We ran HISS on Si_2O≡Si dangling bond near the Si(001)/HfSiO4 interface (0.6 Å into the Si from interface 2, the lower (001) face of Si against HfSiO4, total charge 0, reaction: Si-H + HF → Si-F + H2) (remark: one path at one site in one model; an end point may not be fully relaxed; not checked against measurements) and found that its product-state energy referenced to the isolated neutral passivated defect and gaseous HF is -0.90 eV and its reaction energy referenced to isolated reactants, with the products fully separated is -1.11 eV.

When a surface O atom (bonded to 3 La, and to Si of the adsorbate; 0.5 Å above the adsorbate-free surface's top heavy atom) beside reacted Si2H6 (split into SiH3 (on O) and SiH3 (on La)) on bare hexagonal La2O3(0001) surface (adsorbate coverage of 0.83 per nm²) is calculated with r2SCAN on r2SCAN+rVV10 geometries (remark: other products may be lower), the initial-state Bader charge of O (no core hole) is -1.58 e.

We ran DFT-HSE06 on the V(O)–Ca(Zr) pair in monoclinic ZrO2 (P21/c) (charge +1, spin 1/2, on the O site with 3 Zr at a mean 2.09 Å, about C1 symmetry, nucleus: O with 3 Zr at 2.05 to 2.22 Å, 2.53 Å from the atom with the most spin) (remark: this charge is never the stable one) and found that its smallest-magnitude principal value of the ¹⁷O hyperfine tensor is -2.78 MHz, its ¹⁷O HFC principal value A_ii (second largest in magnitude) is -3.36 MHz, its oxygen-17 hyperfine interaction tensor eigenvalue farthest from zero is -52.0 MHz and its core-polarisation term of the isotropic ¹⁷O HFCC is 13.8 MHz.

When a Cl atom (bonded to Si, and to Ti of the surface) of intact adsorbed SiMe3Cl on bare, unpassivated (101) surface of the anatase polymorph of TiO2 (adsorbate coverage of 0.86 per nm²) is calculated with HSE06 ΔSCF on r2SCAN+rVV10 geometries (remark: its lab check passed, but had no case like this; at best metastable, as a reacted form is lower), the Cl 2p3/2 core ionization energy (relative to the vacuum level of the surface with no adsorbate, calibrated using one experimental peak) is 205.20 eV.

When bulk GaSb (F-43m) in which 3.12% of the gallium sites are occupied by lead (impurity density 5.5×10²⁰ cm⁻³) (periodic dopant array, charge state q = 0, cell fixed to the undoped r2SCAN+rVV10 lattice, no SOC) is calculated with LAK on r2SCAN geometries (remark: not checked against measurements; its carriers are neither clearly free nor bound), the atom-projected weight of Pb at the conduction band edge E_C is 2.3 % and the conduction band edge spin splitting (minority minus majority) is 0.020 eV.

When gaseous Ta(NH2) (name: amidotantalum) is calculated with binary-encounter-Bethe (BEB) theory on G0W0 levels//ωB97X-D3(BJ) (remark: not checked against measurements), the total electron-impact ionization cross section at 8 eV is 0.774 Å², the total electron-impact ionization cross section at 10 eV is 2.21 Å², the total electron-impact ionization cross section at 12 eV is 3.56 Å², the total electron-impact ionization cross section at 15 eV is 5.24 Å², the total electron-impact ionization cross section at 20 eV is 7.32 Å² and the total electron-impact ionization cross section at 30 eV is 9.46 Å².

We ran r2SCAN+rVV10 on the band of the symmetric N-H stretch of NH2 bonded to Hf (one mode per cell) at the reacting site before the step N-Hf(NH2)(NEtMe)2* + NH3 → N-Hf(NH2)2(NEtMe)* + HNEtMe (earlier: Hf(NEtMe)4 binds at N-H and loses NEtMe as HNEtMe, then NH3 replaces the grafted group's NEtMe with NH2, releasing HNEtMe) on β-Si3N4(0001) with NH2 and NH coverages of 6.0 and 6.0 nm⁻² (1.5 nm² supercell) and found that its ⟨d⟩ of the stretching bonds is 1.014 Å and its longitudinal Cartesian force constant between the bonded atoms is 41.2 eV/Å².

We ran DFT-HSE06 on an O atom (bonded to 3 Al at 1.81 to 1.87 Å; 2.6 Å from the defect's centre; 1.5 Å into the amorphous Al2O3 from the interface) at an O vacancy with added F (charge +1; 1.0 Å into the amorphous InGaZn4O7 from the interface) in a stack of a-Al2O3/a-InGaZn4O7 stack (remark: one small model of the interface; includes a wider rearrangement of the stack) and found that its q_O (IAO, ground state) is -0.89 e.

We ran DFT-HSE06 on Al on Hf's site next to Nb on Hf's site in monoclinic HfO2 (P21/c) (charge -1, spin 1/2, about C1 symmetry, nucleus: Hf with 7 O at 2.04 to 2.26 Å, 3.47 Å from the atom with the most spin) (remark: hardly checked against measurements for such a metal; the isotropic part lacks core polarization) and found that its A_iso(¹⁷⁷Hf) is 5.93 MHz and its ¹⁷⁷Hf anisotropic hyperfine parameter b (A∥ = a + 2b) is -0.16 MHz.

When a surface Si vacancy on Si-terminated WSi2(001) (C11b phase) (ideal bulk truncation, energetically most favorable termination) is calculated with RPBE (remark: the same calculation in r2SCAN missed its lab check on pure metals' adatoms; this ideal face wouldn't be stable in equilibrium), the migration barrier is 0.71 eV.

When a Ga atom (bonded to 4 O; to 5 O without the defect; 3.37 Å from the defect) at an O vacancy holding two H (charge 0; as two H on metals; the missing O was bonded to 3 Ga; nearest metals Ga at 1.9 Å, Ga at 2.2 Å, Ga at 2.6 Å, Ga at 2.7 Å and Ga at 2.9 Å) in amorphous-phase Ga2O3 is calculated with HSE06 on r2SCAN geometries (remark: such values missed their lab check; a learned potential made the glass), the ⁷¹Ga QCC (C_Q) is 15.4 MHz.

When the reaction Ti(CH3)(Cp)* → Ti(CH3)* + (Cp)* on Si/Ti-terminated C54-TiSi2(131) (axes a < b < c) is calculated with rev-vdW-DF2 (remark: this method puts whole depositions too far uphill), the reaction energy for separately adsorbed reactants and products is 0.89 eV.

We ran r2SCAN on r2SCAN+rVV10 geometries on a C atom (bonded to 3 H and O; one of 4 alike) of intact adsorbed Ti(OMe)4 on bare Ir(111) (coverage 0.98 per nm²) and found that its initial-state Bader charge of C (no core hole) is 0.47 e, its C Bader charge (core-hole state, incl. hole charge) is -0.56 e, its gain in QTAIM electron population of the adsorbate due to the core hole (exaggerates the charge transfer) is 0.55 and its peak-to-peak variation of the initial-state carbon 1s shift among like atoms is 0.27 eV.

When the gas-phase ion-pair formation e⁻ + Sb(SiMe3)Cl2 → Sb(SiMe3)Cl⁺ (rearranged) + Cl⁻ + e⁻ is calculated with CCSD(T)//ωB97X-D3(BJ) (remark: not checked against measurements), the thermochemical reaction threshold ΔE(0 K) is 7.08 eV.

When monolayer boron phosphide on a polar monolayer of α-In2Se3-type Ga2Se3 (2×2 on √3×√3 cells, rotated by 30°, the polar layer strained to fit, as the polar layer's dipole switches from away from boron phosphide to toward it) is calculated with optB86b-vdW (remark: not checked against measurements), the change in the vacuum-to-vacuum electrostatic potential difference, Δ(φ_above − φ_below) is 2.153 V, the change in the valence band offset (boron phosphide's edge minus the polar layer's) is -0.965 eV, the change in the conduction band offset (boron phosphide's edge minus the polar layer's) is -1.486 eV and the change in the mean electrostatic potential at boron phosphide's atoms relative to the polar layer's is 0.988 V.

When the V(As)–N(As) pair in cubic GaAs (charge +3, atom: Ga with 1 N at 1.97 Å and 2 As at 2.45 Å, 2.0 Å from the defect) is calculated with HSE06 ΔSCF on r2SCAN geometries (remark: such values missed their lab check, which had only other elements; one k-point can split like atoms by about 0.3 eV), the E_B(Ga 2p) − E_B(Ga 2p, perfect crystal) is 1.59 eV.

We ran DFT-HSE06 on the H(i)–Li(Mg) pair in MgO (Fm-3m) (charge -1, spin 1/2, about C3v symmetry, nucleus: O with 6 Mg at 2.07 to 2.14 Å and 1 H at 2.28 Å, 2.28 Å from the atom with the most spin) (remark: this charge is never the stable one) and found that its ¹⁷O isotropic hyperfine coupling constant is -27.9 MHz, its electron–nuclear dipolar coupling constant T for ¹⁷O (A∥ = A_iso + 2T) is -6.10 MHz, its ¹⁷O quadrupole coupling constant is 0.09 MHz, its local spin population from Voronoi analysis is 0.034 electrons, its l = 0 projected spin population in the atom's PAW sphere is 0.003 electrons and its net p-electron spin within the atom's projector augmented-wave sphere is 0.027 electrons.

When migration of the tantalum interstitial in MoN (Pnma) (b < c < a) is calculated with DFT-r2SCAN (remark: not checked against measurements; the perfect host can distort, which makes this less sure), the migration energy along [100] is 2.50 eV, the E_m (3D) is 2.60 eV, the solution energy at the highest saddle point, relative to bulk Ta is 9.50 eV, the ΔE (true interstitial − most stable form, on a host atom's site) is 1.74 eV and the direct interstitial hopping barrier (no intermediate substitutional configuration) is 4.37 eV.

When a Zn atom (bonded to 4 O; 3.18 Å from the defect) at interstitial H (charge -1; as H on metal; nearest metals Zn at 1.7 Å, Ga at 1.8 Å, Zn at 2.2 Å, Zn at 3.0 Å and Zn at 3.1 Å) in Ga-Zn-O in the amorphous phase (Ga:Zn at. ratio 1:5) is calculated with DFT-r2SCAN (remark: such values missed their lab check; a learned potential made the glass; usually not the lowest form at this charge), the ⁶⁷Zn quadrupolar coupling constant C_Q is 18.7 MHz and the quadrupolar asymmetry parameter η_Q is 0.59.

We ran r2SCAN ΔSCF on r2SCAN+rVV10 geometries on a surface W atom (bonded to 2 O and 10 W, and to N of the adsorbate; 1.0 Å below the adsorbate-free surface's top heavy atom) beside the adsorbed product of the step Ti(NMe2)4 → Ti(NMe2)3* + NMe2* on W(110) slab with a p(2×1) array of O adatoms in threefold-coordinated hollows (½ monolayer) (adsorbate coverage of 0.88 per nm²) (remark: its lab check passed, but had no case like this; the product may have lower forms) and found that its BE(W 4f7/2) relative to the Fermi edge with single-line experimental calibration is 31.90 eV, its W 4f7/2 binding energy shift relative to the substrate peak is 0.50 eV, its initial-state component of the W 4f7/2 binding energy shift with respect to the substrate line is 0.53 eV and its core-hole screening contribution to the W 4f7/2 BE shift relative to the substrate signal is -0.03 eV.

When a C atom (bonded to H and 2 C, and to Mo of the surface; one of 2 alike) of intact adsorbed Ru(EtCp)2 on bare Mo(110) slab (adsorbate coverage of 0.89 per nm²) is calculated with RPBE ΔSCF on r2SCAN+rVV10 geometries (remark: not checked against measurements; partly dissociated, with a bond stretched by over 18%), the core-level C 1s binding-energy shift (relative to C bonded to H, 2 C and Ru in gaseous Ru(EtCp)2, the lower in binding energy of 2 such, after adding the adsorbate-free surface's work function) is -1.50 eV.

We ran DFT-r2SCAN on an O atom (bonded to 2 Ga and 1 Zn; to 2 Ga and 2 Zn without the defect; 2.29 Å from the defect) at an O vacancy (charge +2; the missing O was bonded to 2 Ga and 2 Zn; nearest metals Ga at 2.2 Å, Zn at 2.4 Å, Zn at 2.5 Å, Ga at 2.6 Å and Ga at 3.2 Å) in Ga-Zn-O in the amorphous phase (Ga:Zn at. ratio 1:1) (remark: not checked against measurements; a learned potential made the glass; without the cell's charged background, about 0.2 eV higher per unit of positive charge; with the core hole its sign may differ) and found that its initial-state O 1s core-level binding energy shift relative to the O average in the defect-free film is 0.92 eV and its initial-state O 1s core-level binding energy shift relative to the same atom in the defect-free structure is 0.48 eV.

When SiH3SiH2SiH2 adsorbed on Ni-terminated δ-Ni2Si(100) (axes b < a < c) precovered with 22.9 Ni per nm² (1.05 nm² surface supercell) is calculated with rev-vdW-DF2 (remark: this method missed its lab check on clean surfaces; an adsorbate has partly split), the change in adsorption energy relative to the clean surface (positive = weaker binding) is 0.93 eV.

When In2O3 (Ia-3) at a substitutional Br doping level of 1.9×10²¹/cm³ (4.17% of O positions) (periodic dopants in charge state q = 0, undoped lattice parameters from r2SCAN, w/o SOC) is calculated with HSE06 on r2SCAN geometries (remark: not checked against measurements), the Fermi level relative to the conduction band minimum in the rigid-band model of the undoped host with the same number of electrons is 1.708 eV and the Fermi-level density of states N(E_F) for the same number of electrons in rigid host bands is 2.3e+21 per eV per cm³.

We ran ωB97X-D3(BJ) on the gas-phase protolysis Cu(P(CH3)3)Cp + HCOOH → Cu(P(CH3)3)(HCOO) + CpH and found that its length of the reacting Cu–C bond in the first reactant is 2.22 Å, its Cu–C Mayer bond order in the first reactant (reacting bond) is 1.34, its atomic charge of Cu in the first reactant from Hirshfeld population analysis is 0.28 e, its reacting H-O bond distance in reactant 2 is 0.97 Å and its second-reactant Mayer bond order for the H–O bond that undergoes reaction is 0.95.

We ran ωB97M-V/SMD//B3LYP-D4 on aqueous germanium–germanium bond oxidation in the GeH2(GeH3)–GeH3 cluster model of Ge with peracetic acid as the oxidant (oxidation in a single elementary step, 1 molar etchant, 3 more waters included explicitly) (remark: this method missed its lab check; probably too high, as this functional overestimates saddles with a long O-O bond) and found that its electronic energy of the transition state relative to the separated reactants (2 Ge-O bonds form, Ge-Ge breaks, O-O breaks and H transfer) is 98.6 kJ/mol.

When a shorted capacitor of tetragonal (P4mm) PbTiO3 (001) between O-ended IrO2(110) electrodes (11 cation planes thick, ending in PbO, rutile IrO2 strained to fit the film, single domain) is calculated with PBEsol on r2SCAN+rVV10 geometries (remark: the same calculation in r2SCAN+rVV10 missed its lab check; an electrode reconstructed; an interface reacted; includes any change in the interface's bonding), the switching-induced shift of the electron injection barrier (P away from minus toward the electrode) is 0.34 eV.

When the band of the skeletal bend at N bonded to two C and two Ru (mixed with the Hf-N stretch of N bonded to two C and Hf; motion of the slab's own bonds; the lower in wavenumber of 2 such; one mode per cell) at the reacting site after the step Hf(NMe2)4 → Hf(NMe2)3* + NMe2* on Ru(0001) + 1/4 ML O (hcp hollows, 2×2) (1.0 nm² supercell) is calculated with r2SCAN+rVV10 (remark: such values missed their lab check in r2SCAN+rVV10; the product may have lower forms), the harmonic frequency is 310 cm⁻¹ and the harmonic frequency of the deuterated isotopologue (D replacing H) is 277 cm⁻¹.

We ran HSE06 ΔSCF on r2SCAN+rVV10 geometries on a C atom (in CHO2; bonded to H and 2 O) of reacted HCOOH (split into CHO2 (on Zn) and H (on O)) on hydroxylated ZnO(10-10) surface of wurtzite with 3.0 terminal OH, 3.0 bridging OH and 3.0 H2O molecules per nm² (adsorbate coverage of 0.75 per nm²) (remark: not checked against measurements; other products may be lower; less sure, as electrons probably drifted into a level that the hole pulls down) and found that its C 1s core-level shift relative to C bonded to H and 2 O in gas-phase HCOOH is -2.39 eV.

When the reaction Al(acac)(CH3)* → Al(CH3)* + acac* on Al/Cu-terminated η2-CuAl(001) (axes b < c < a) (acac: acetylacetonate) is calculated with optB88-vdW//rev-vdW-DF2 (remark: the same calculation in rev-vdW-DF2 missed its lab check), the activation energy (E_a) relative to the adsorbed reactant state is 1.78 eV.

We ran r2SCAN+rVV10 on the band of the antisymmetric Hf-N stretch of N bonded to two C and Hf (mixed with the rock of CH3 bonded to N; bend of OH bonded to Hf and Si; one mode per cell) at the reacting site after the step B-O-H* + Hf(NMe2)4 → B-O-Hf(NMe2)3* + HNMe2 (earlier: BCl3 binds at O-H and loses Cl as HCl, then H2O replaces the grafted group's Cl with OH, releasing HCl (twice)) on α-cristobalite SiO2(101) with 4.9 single silanols per nm² (1.6 nm² cell) (remark: such values missed their lab check in r2SCAN+rVV10; the product may have lower forms) and found that its harmonic frequency is 534 cm⁻¹ and its harmonic frequency of the deuterated isotopologue (D replacing H) is 467 cm⁻¹.

We ran DFT-r2SCAN on an O atom (bonded to 1 In, 1 Ga and 1 Zn; 3.85 Å from the defect) at an O vacancy (charge 0; the missing O was bonded to 4 In; nearest metals In at 1.8 Å, In at 1.9 Å, In at 2.3 Å, In at 2.8 Å and Zn at 3.8 Å) in a-InGaZnO (In:Ga:Zn = 3:1:1) (remark: such values missed their lab check; a learned potential made the glass; the structure isn't a minimum in HSE06; includes a lasting rearrangement of the glass) and found that its C_Q(¹⁷O) is 5.40 MHz and its quadrupolar asymmetry parameter η_Q is 0.55.